formula, space group, method, remark, density of states within about 0.2 eV of the Fermi level [states/eV per atom]
rhombohedral Zn₄PbTe₅, R3̄m, TASK, doubtful, 0.160